| formula | symmetry | theory | result |
|---|---|---|---|
| Hf$_2$ZrBi | P4/mmm, tetragonal | r2SCAN | bare Drude plasma energy 3.51 eV; minimum unscreened plasma energy over polarizations 3.37 eV; lowest plasmon energy 17.16 eV; percentage of solar radiation absorbed by an opaque slab 48 %; luminous transmittance of a 10 nm thick film 20 %; spectral width of the indefinite-permittivity range 0.00 eV |
| La$_4$Zn$_3$Sb$_8$ | I$\bar{4}$2m, tetragonal | r2SCAN+rVV10 | bare plasma frequency ω$_{pl}$ 4.17 eV; square root of the mean-square Fermi velocity 9.36 ×10⁵ m/s; product of resistivity and mean free path 28.2 ×10⁻¹⁶ Ω m²; lowest free-carrier plasma energy 1.46 eV; max. plasma freq. 5.00 eV; ρλ along the most favorable axis 20.0 ×10⁻¹⁶ Ω m² |
| Y3Pd3Ga8 | C2/m | r2SCAN | imaginary part of the dielectric constant due to interband transitions at 0.5 eV 55; imaginary part of the dielectric constant due to interband transitions at 0.75 eV 49; imaginary part of the dielectric constant due to interband transitions at 1 eV 44; imaginary part of the dielectric constant due to interband transitions at 1.25 eV 36; imaginary part of the dielectric constant due to interband transitions at 1.5 eV 35; imaginary part of the dielectric constant due to interband transitions at 2 eV 23 |
| Na$_3$Zn$_2$O$_4$ | Pnnm, orthorhombic | r2SCAN | net magnetic moment μ 0.08 μB/atom |
| BaHfZnAs$_3$ | P2$_1$/m, monoclinic | r2SCAN+rVV10 | imaginary part of the dielectric constant due to interband transitions at 3 eV 7.7; imaginary part of the dielectric constant due to interband transitions at 5 eV 11 |
| Ba2HgSn | Fm-3m | HSE06 | calculated band gap 0.26 eV |
| InRuF6 | C2/m | r2SCAN+rVV10 | bulk-to-shear modulus ratio 2.33; longitudinal acoustic velocity 4.04 km s⁻¹; transverse acoustic velocity 2.11 km s⁻¹; mean sound speed 2.36 km s⁻¹; Debye characteristic temperature 298 K; κ$_L$,min 0.83 W m⁻¹ K⁻¹ |
| C$_{24}$H$_{34}$O$_2$S$_2$ | P$\bar{1}$, triclinic | r2SCAN+rVV10 | distance between the nearest carbon and hydrogen atoms 1.08 angstrom; distance between the nearest carbon and oxygen atoms 1.23 angstrom; nearest-neighbour C–C distance 1.38 angstrom; distance between the nearest carbon and sulfur atoms 1.72 angstrom |